[PBEsol] Ca4SnPbO8 [P2/m, No. 10]: alloy formation enthalpy from the Pbam parent compounds Ca2PbO4 and Ca2SnO4 = 3.420 meV per atom
[r2SCAN] C15 ZrV2 [Fd-3m], Mo substituting for Zr, 1 in 8: a-axis length = 7.293 Å, average of the 16 shortest interatomic distances from the doping site = 2.999 Å, lattice volume change on a per-atom basis = -1.750 %
[PBEsol] Mo2CuAl5 [P4/mmm], Hg substituting for Al (next to 6 Al, 2 Cu and 4 Mo), 10% Hg (remark: doubtful): near-Fermi-level density of states (DOS, window half-width ≈ 0.4 eV) = 0.298 states/eV per atom
[r2SCAN] KO3Br [R3m, No. 160]: a-axis length = 5.952 Å, length of lattice vector c = 8.200 Å [experimental value: a = 6.011, c = 8.152 Å]
[HSE06] MgCdCl2Br2 [Cm, No. 8]: calculated E_gap = 4.64 eV
[PBEsol] Sc2Sb2SeTe5 [Cm, No. 8]: a-axis length = 14.53 Å, lattice constant b = 3.987 Å, length of lattice vector c = 9.332 Å, crystal density = 6.453 g/cc, average nearest-neighbor distance = 2.867 Å, angle β between the conventional lattice vectors a and c = 91.27 degrees
[PBE] TaNb3CN3 [P4mm, No. 99], Ta-site W (W_Ta), 1 in 4: near-Fermi-level density of states (DOS, window half-width ≈ 0.4 eV) = 0.408 states/eV per atom
[LDA] Pd2Si(10-10) [P-62m, No. 189], 16.7 Å film: average nearest-neighbor distance = 2.405 Å, slab thickness between the outermost nuclei = 15.09 Å, minimum atomic pair distance r_min = 2.325 Å
[EAM (force field)] W5Au3 [Im-3m]: maximum zone-centre vibrational frequency of the computational cell = 190.5 cm⁻¹
[r2SCAN] Sn3C2Ge(11-20) [P3m1, No. 156], 7.6 Å film: ionization potential = 4.59 eV
[PBE] Sc2VN3, (10-10)-oriented film, about 8 Å thick ({211} on the underlying cubic axes), with In for the outermost Sc: magnetization M = 0.10 μ_B/atom
[LDA] Si3C2Ge [P21, No. 4]: calculated E_gap = 0.00 eV
[PBEsol] Be2ZnCdO4 [Pm, No. 6], neutral O-site vacancy (V_O) (site 4 of 4), 32-atom cell: mean outward NN displacement Δr around the defect = 0.321 Å, maximum host-atom displacement = 0.552 Å
[PET-OMat-S (machine-learned potential)] WMoS2Se2 [P3m1, No. 156], neutral W-on-Mo antisite (W_Mo) (next to 6 Se), 36-atom cell, from the pure elements (remark: doubtful: it includes the strain energy of another functional's geometry): E_f = 0.42 eV
[PET-OMat-S (machine-learned potential)] zinc-blende ZnSe [F-43m, No. 216], neutral Zn-site vacancy (V_Zn), 32-atom cell, Se-rich: E_f = 1.79 eV
[rev-vdW-DF2] WMoTe4 [P-6m2, No. 187], Te-site Bi (Bi_Te) (next to 3 W), 1 in 16: a-axis length = 3.526 Å, length of lattice vector c = 14.17 Å, average of the 3 shortest interatomic distances from the doping site = 2.883 Å, lattice volume change on a per-atom basis = 0.151 %